Calculated properties

- Sb₄S₄BrI₃ (Pm): LDA (remark: doubtful: it includes the strain energy of another functional's geometry) heat of formation -0.59 eV per atom
- CuSbF₄ (Cmmm): SCAN (remark: doubtful: it includes the strain energy of another functional's geometry) heat of formation -1.82 eV per atom
- BFO (R3c): LAK (remark: not the ground state; doubtful) heat of formation -1.58 eV per atom
- L12 FeCu₃: LDA (remark: not the ground state) heat of formation 0.26 eV per atom
- TiTaAl₄ (Amm2): PBEsol heat of formation -0.34 eV per atom
- Cu₃ZnF₈ (Cmmm): PBEsol heat of formation -1.68 eV per atom
- InB₂As₃ (P3̄m1): MACE-MPA-0 (machine-learned potential) (remark: doubtful: it includes the strain energy of another functional's geometry) heat of formation 0.24 eV per atom
- MgHgTe10 (C2/m): PBE (remark: doubtful: it includes the strain energy of another functional's geometry) heat of formation -0.03 eV per atom
- B20 PtAl: PBEsol heat of formation -1.06 eV per atom; vs experimental value: formation enthalpy = -47.95 kcal/mol, or -1.04 eV/atom (298 K)
- BiInSb2Te6 (R3m): LDA heat of formation -0.18 eV per atom
- ilmenite-type zinc metastannate (R3̄): PBE heat of formation -1.51 eV per atom
- VNbO₄ (I4₁md), ferromagnetic configuration: RPBE (remark: doubtful: it includes the strain energy of another functional's geometry) heat of formation -2.35 eV per atom